transition-state theory on optB88-vdW//r2SCAN+rVV10 predicts that the reaction O-H* + SiH4 → O-SiH3* + H2 on amorphous Al2O3 with 7.2 OH per nm² (1.11 nm² cell, gas at 10 Pa) (remark: r2SCAN+rVV10 missed its lab check on sticking probabilities; a higher saddle may lie on the way; an unconfirmed saddle; an upper limit; from a constrained structure, not a true saddle; one patch of a glass that a learned potential made; other bonds change too; the slab has a lower form) has a log10 of the reverse rate constant in s⁻¹ (250 °C) of -0.1 and a log10 of the reaction probability per collision (250 °C) of -6.9.
rev-vdW-DF2//r2SCAN+rVV10 gives the reaction O-H* + Ru(tmm)(CO)3 → O-Ru(CO)3(tmm·H)* (Ru(tmm)(CO)3 = tricarbonyl(trimethylenemethane)ruthenium) at a full inhibitor layer of (tert-butyl)(dimethylamino)dimethylsilane (bound by SiMe2(tBu)(NMe2) + H* → SiC6H15* + C2H7N; 0.7 per nm²) on methylated a-SiO2 (SiOCH model) with 2.8 Si-CH3 and 1.4 OH per nm² (1.45 nm² cell) (remark: not checked against measurements; one patch of a glass that a learned potential made; the slab may have a lower form) a transition-state energy (relative to the separated reactants) of 1.31 eV, an activation barrier (from the adsorbed state) of 1.83 eV, a shift of the transition-state energy by the inhibitor (inhibited less uninhibited surface, each at its best site) of 0.85 eV and a reaction energy (from the separated reactants to the adsorbed products) of 0.44 eV.
r2SCAN+rVV10 predicts that the reaction MoCl5 → MoCl4* + Cl* at a full inhibitor layer of butanethiol (bound by BuSH → C4H9S* + ½ H2; 5.6 per nm²), less one molecule per cell, on clean Cu(110) surface (1.08 nm² cell) (remark: the inhibitors move aside, over an unknown barrier) has a reacting Mo-Cl distance at the transition state of 2.84 Å, a reacting Mo-Cu distance at the transition state of 4.36 Å and a reacting Cl-Cu distance at the transition state of 3.84 Å.
transition-state theory on ωB97M-V//r2SCAN+rVV10 predicts that the reaction O-H* + Hf(MeCp)2Me2 → O-Hf(MeCp)2Me* + CH4 (Hf(MeCp)2Me2 = dimethylbis(methylcyclopentadienyl)hafnium) at a full inhibitor layer of acetylacetone (enol) (bound by Hacac + OH* → C5H7O2* + H2O; 3.3 per nm²) on a-HfO2 with a surface OH coverage of 6.7 per nm² (1.19 nm² cell, gas at 10 Pa) (remark: not checked against measurements; from a constrained structure, not a true saddle; one patch of a glass that a learned potential made; the final products' energy is unknown; with estimated vibrations) has a log10 of the net rate per site in s⁻¹, ignoring competing reactions (150 °C) of -38.0, a log10 of the net rate per site in s⁻¹, ignoring competing reactions (250 °C) of -31.4 and a log10 of the net rate per site in s⁻¹, ignoring competing reactions (350 °C) of -26.9.
optB88-vdW//r2SCAN+rVV10 predicts that the reaction MoO2Br* + H2 → MoHO2* + HBr on TiN(111) with 1 ML of O in the next N positions and H on 1/3 of the O, holding the O-MoO2Br* left by O-H* + MoO2Br2 → O-MoO2Br* + HBr (0.93 nm² cell) (remark: not checked against measurements; a structure isn't fully relaxed) has a reaction energy (from the separated reactants to the adsorbed products) of 1.13 eV, a reaction energy (from the separated reactants to the separated products) of 1.51 eV and a desorption energy of the gaseous product of 0.37 eV.
transition-state theory on r2SCAN+rVV10 gives the reaction [C4H9S]* + HfCp2Me2 → Me* + [C4H9S]Hf(C5H5)2Me (HfCp2Me2 = bis(cyclopentadienyl)dimethylhafnium) at a full inhibitor layer of butanethiol (bound by BuSH → C4H9S* + ½ H2; 6.1 per nm²) on clean W(110) surface (1.48 nm² cell, gas at 10 Pa) (remark: not checked against measurements; from a constrained structure, not a true saddle; the final products' energy is unknown; with estimated vibrations) a log10 of the net rate per site in s⁻¹, ignoring competing reactions (150 °C) of -95.7, a log10 of the net rate per site in s⁻¹, ignoring competing reactions (250 °C) of -78.1 and a log10 of the net rate per site in s⁻¹, ignoring competing reactions (350 °C) of -66.2.
rev-vdW-DF2//r2SCAN+rVV10 predicts that tetrakis(dimethylamido)hafnium adsorbed on a full inhibitor layer of bis(dimethylamino)dimethylsilane (bound by SiMe2(NMe2)2 + H* → SiC4H12N* + C2H7N; 2.0 per nm²), less one molecule per cell, on a-MoO3 with 4.1 OH/nm² (Mo native oxide model) (1.46 nm² cell) (remark: not checked against measurements; its electronic state is in doubt; one patch of a glass that a learned potential made) has a molecular adsorption energy (negative if bound) of -1.61 eV.
r2SCAN+rVV10 predicts that the reaction Mo(NMe2)3* + H2 → MoH(NMe2)2* + HNMe2 on Cu2O(100) with 5.6 bridging OH per nm² (a model of copper's native oxide), carrying the product of O-H* + Mo(NMe2)4 → O-Mo(NMe2)3* + HNMe2 (1.43 nm² cell) (remark: its electronic state is in doubt) has a H-N distance at the transition state (a bond that the reaction forms) of 1.46 Å, a Mo-H distance at the transition state (a bond that the reaction forms) of 1.95 Å, a H-H distance at the transition state (a bond that the reaction breaks) of 0.92 Å, a Mo-N distance at the transition state (a bond that the reaction breaks) of 2.12 Å, a lower bound on the transition state's imaginary frequency of 956 cm-1 and a zero-point correction to the transition-state energy (relative to the separated reactants) of 0.10 eV.
optB88-vdW//r2SCAN+rVV10 predicts that the reaction Ge-H* + Ru(EtCp)2 → Ge-Ru(EtCp)* + EtCpH (Ru(EtCp)2 = bis(ethylcyclopentadienyl)ruthenium) on dimerized Ge(100)-(2×1) surface saturated with one H atom per dimer atom (1.28 nm² cell) (remark: r2SCAN+rVV10 missed its lab check on barriers; a lower path may exist) has an activation barrier (from the adsorbed state) of 1.39 eV and a transition-state energy (relative to the separated reactants) of 0.53 eV.
optB88-vdW//r2SCAN+rVV10 gives the reaction RuO4 → RuO3* + O* at a full inhibitor layer of (dimethylamino)dimethyl(octyl)silane (bound by SiMe2(nOct)(NMe2) → SiC12H28N* + ½ H2; 1.9 per nm²) on bare Ru(0001) (1.57 nm² cell) (remark: not checked against measurements; an unconfirmed saddle) a transition-state energy (relative to the separated reactants) of -4.84 eV and a shift of the transition-state energy by the inhibitor (inhibited less uninhibited surface, each at its best site) of -0.28 eV.
optB88-vdW//r2SCAN+rVV10 gives the reaction O-H* + Ru(EtCp)2 → O-Ru(EtCp)* + EtCpH (Ru(EtCp)2 = bis(ethylcyclopentadienyl)ruthenium) at a full inhibitor layer of aniline (bound by aniline + OH* → C6H6N* + H2O; 4.3 per nm²) on amorphous InGaZnO4 with 6.9 OH per nm² (1.16 nm² cell) (remark: not checked against measurements; one patch of a glass that a learned potential made; the slab has a lower form) a reaction energy (from the separated reactants to the adsorbed products) of 2.72 eV and a reaction energy (from the separated reactants to the separated products) of 2.43 eV.
transition-state theory on r2SCAN+rVV10 predicts that the reaction Ru(tmm)(CO)3 → Ru(tmm)(CO)2* + CO* (Ru(tmm)(CO)3 = tricarbonyl(trimethylenemethane)ruthenium) at a full inhibitor layer of butylphosphonic acid (bound by BuPO3H2 → PC4H10O3* + ½ H2; 5.4 per nm²) on clean Co(0001) surface (1.47 nm² cell, gas at 10 Pa) (remark: not checked against measurements; a surface atom is drawn up, over an unknown barrier; from a constrained structure, not a true saddle; with estimated vibrations) has a Arrhenius activation energy of the reaction from the adsorbed state (250 °C) of 3.97 eV, a log10 of the prefactor of the reaction from the adsorbed state in s⁻¹ (250 °C) of 12.5, a log10 of the rate constant of the reaction from the adsorbed state in s⁻¹ (250 °C) of -25.8 and a log10 of the reaction probability per collision (250 °C) of -41.2.
transition-state theory on optB88-vdW//r2SCAN+rVV10 gives the reaction [C2H3O2]* + HfCl4 → Cl* + [C2H3O2]HfCl3* at a full inhibitor layer of acetic acid (bound by AcOH + OH* → C2H3O2* + H2O; 4.5 per nm²), less one molecule per cell, on hydroxylated monoclinic ZrO2 (-111) surface with a bridging OH density of 4.5 nm⁻² (1.33 nm² cell, gas at 10 Pa) (remark: not checked against measurements; a higher saddle may lie on the way; an unconfirmed saddle; in the adsorbed product the ligand only bridges to the surface; with estimated vibrations) a log10 of the reverse rate constant in s⁻¹ (250 °C) of 7.8.
optB88-vdW//r2SCAN+rVV10 predicts that the reaction C2H3O2* + H2 → AcOH + H* at a full inhibitor layer of acetic acid (bound by AcOH → C2H3O2* + ½ H2; 7.2 per nm²) on clean Pt(111) surface (1.67 nm² cell) (remark: r2SCAN+rVV10 missed its lab check on layers' densities and losses; a bond of the adsorbed molecule is much longer than in the gas) has an activation barrier (from the adsorbed state) of 0.18 eV.
r2SCAN+rVV10 gives the reaction Mo(C6H6)* + H2 → MoH(C6H6·H)* on AlN(0001), with NH2 on three in four of the top Al atoms and NH3 on the rest, carrying the product of Mo(C6H6)2 → Mo(C6H6)* + C6H6 (1.00 nm² cell) (remark: not checked against measurements; the polar slab has an unscreened field; the precursor's own reaction is doubtful) a reaction energy (from the separated reactants to the adsorbed products) of -0.45 eV.
transition-state theory on r2SCAN+rVV10 gives the reaction MoH2(C5H5)* + H2 → MoH3* + CpH on Si(100)-(2×1), with one H on each dimer atom, carrying the product of Si-H* + MoCp2H2 → Si-MoH2(C5H5)* + CpH (1.18 nm² cell, gas at 10 Pa) (remark: not checked against measurements; a barrierless path may exist; a higher saddle may lie on the way; the precursor's own reaction is doubtful; the saddle covers only part of the step) a Arrhenius activation energy of the reaction from the adsorbed state (250 °C) of 1.42 eV, a log10 of the prefactor of the reaction from the adsorbed state in s⁻¹ (250 °C) of 8.4, a log10 of the rate constant of the reaction from the adsorbed state in s⁻¹ (250 °C) of -5.2, a log10 of the reverse rate constant in s⁻¹ (250 °C) of 2.2 and a log10 of the forward rate per site in s⁻¹, ignoring the reverse reaction (250 °C) of -11.8.
r2SCAN+rVV10 gives the reaction [C4H9S]* + MoO2Cl2 → Cl* + [C4H9S]MoO2Cl at a full inhibitor layer of butanethiol (bound by BuSH → C4H9S* + ½ H2; 5.0 per nm²) on (2×1)-O/Mo(110) with 1/2 ML of O at 3-fold sites (1.82 nm² cell) (remark: not checked against measurements) a reaction energy (from the separated reactants to the adsorbed products) of 0.49 eV.
transition-state theory on rev-vdW-DF2//r2SCAN+rVV10 gives bis(ethylcyclopentadienyl)ruthenium adsorbed on a full inhibitor layer of (dimethylamino)trimethylsilane (bound by SiMe3(NMe2) + H* → SiC3H9* + C2H7N; 2.8 per nm²) on (0001)-oriented wurtzite ZnO with a hydroxyl-terminated surface carrying 5.6 bridged OH groups/nm² (1.44 nm² cell, gas at 10 Pa) (remark: not checked against measurements; the polar slab has an unscreened field; with estimated vibrations) a log10 of the equilibrium fractional coverage by the intact molecule, ignoring reactions (250 °C) of -10.8.
r2SCAN+rVV10 predicts that the reaction Si-H* + MoO2Cl2 → Si-(MoO2Cl2·H)* on H-covered Si0.5Ge0.5(100)-(2×1) in which both atoms of every dimer carry one H each (1.22 nm² cell) (remark: not checked against measurements; one random arrangement of the alloy) has a reaction energy (from the separated reactants to the adsorbed products) of -0.66 eV.
transition-state theory on r2SCAN+rVV10 gives the reaction N-H* + Ru(EtCp)2 → N-Ru(EtCp)* + EtCpH (Ru(EtCp)2 = bis(ethylcyclopentadienyl)ruthenium) at a full inhibitor layer of octylphosphonic acid (bound by OctPO3H2 + NH2* → PC8H18O3* + NH3; 4.3 per nm²) on amorphous Si3N4 with 4.3×10¹⁴ cm⁻² NH2 and 4.3×10¹⁴ cm⁻² NH (1.16 nm² cell, gas at 10 Pa) (remark: not checked against measurements; from a constrained structure, not a true saddle; its edge-sharing tetrahedra may be unusually reactive; one patch of a glass that a learned potential made; other bonds change too; the slab has a lower form; with estimated vibrations) a log10 of the prefactor of the reaction from the adsorbed state in s⁻¹ (250 °C) of 12.9 and a log10 of the rate constant of the reaction from the adsorbed state in s⁻¹ (250 °C) of -63.6.